Calculated properties

Task: estimate the TASK result for a vacancy on the C site near the Al₂O₃-on-4H-SiC(0001) interface (Al₂O₃ on silicon-face (0001) 4H-SiC, site in the SiC 1.4 Å away from interface 1, with 4 nearest-neighbour Si) (remark: one site in one model; a metastable level in HSE06; the same calculation in HSE06 missed its lab check).
Answer: transition level above valence band of 4H-SiC (0/-1) 2.87 eV and transition level above valence band of 4H-SiC (-1/-2) 2.37 eV

Task: estimate the r²SCAN result for substitutional C on the Si site near the SiO₂/4H-SiC(112̄0) interface (z = 2.1 Å into a-SiO₂ (z = 0 at interface 2), bonding neighbors: 4 O) (remark: one site in one model; includes a wider rearrangement of the stack; its rebonding leaves an atom further out short of a bond; involves a charge that breaks a bond of the interface's own; not converged with the cell's size; its depth differs with its charge; the same calculation in HSE06 missed its lab check).
Answer: transition level above valence band of 4H-SiC (-1/-2) 1.83 eV